DFT results

- CoCrO4H2 (space group P-3m1): r2SCAN+rVV10 ρ_calc 4.64 g/cm^3, decomposition energy ΔEd (compound minus competing phases) 21 meV/atom, crystal binding energy relative to isolated atoms 4.71 eV/atom
- CdHfN₂ (space group P3m1, trigonal): r2SCAN+rVV10 ρ_calc 9.79 g/cm^3, crystal binding energy relative to isolated atoms 5.43 eV/atom
- CuFeCr4S8 (space group F-43m), element: Fe: r2SCAN+U+V average Hubbard interaction ⟨U⟩ by the linear-response (LR) method at the r2SCAN level 5.41 eV, average metal–ligand intersite Hubbard V from linear response (r2SCAN) 0.65 eV
- BaCoO2 (space group C2/c): r2SCAN highest magnetic moment on any atom 2.19 μB, μ_0M_s 0.00 T, energetic preference for ferromagnetism over the lowest-lying alternative ordering -117 meV per magnetic atom
- Mo2ReSi6 (space group I4/mmm): r2SCAN shear modulus 175 GPa, tensile modulus 418 GPa
- corundum-type V₂O₃ (space group R-3c, rhombohedral): r2SCAN highest magnetic moment on any atom 1.42 μB, μ_0M_s 0.00 T, magnitude of the spin polarisation of the Fermi-level density of states 0.0 %, energetic preference for ferromagnetism over the lowest-lying alternative ordering -14.9 meV per magnetic atom [expt.: ordered moment = 1.2 μB (for V)]
- ordered Cs₀.₅Rb₀.₅Au (space group Amm2, orthorhombic): r2SCAN ΔHf -0.3 eV/atom
- MoSbO₄ (space group I4₁md, tetragonal): r2SCAN+U ρ_calc 6.48 g/cm^3, decomposition energy ΔEd (compound minus competing phases) 2 meV/atom